DFT results

Task: estimate the DD-PBE0 on HSE06 geometries result for a complex of Mg incorporated on the Al sublattice and Si incorporated on the Al sublattice (Mg_Al–Si_Al) in wurtzite AlN (charge +1, spin 1/2, about C1 symmetry, nucleus: Mg with 4 N at 1.98 to 2.24 Å, part of the defect, 2.24 Å from the atom with the most spin).
Answer: quadrupole coupling eQVzz/h of ²⁵Mg 21.5 MHz and net spin on the atom (in its Voronoi cell) 0.024 electrons

Task: estimate the DD-PBE0 on HSE06 geometries result for a complex of B incorporated on the Mg sublattice and an O vacancy defect (B_Mg–Vac_O) in rock salt MgO (charge 0, spin 1/2, about Cs symmetry, nucleus: Mg with 5 O at 2.05 to 2.13 Å and 1 B at 2.48 Å, 2.48 Å from the atom with the most spin, mean of 2 alike).
Answer: quadrupole coupling eQVzz/h of ²⁵Mg -1.02 MHz and net spin on the atom (in its Voronoi cell) 0.052 electrons